DFT results

compound  symmetry  functional  remark  energy of mixing from IrSbP and CoSbP in the P21/c structure [meV/atom]
CoIrSb2P2  #7  SCAN  doubtful: it includes the strain energy of another functional's geometry  14.60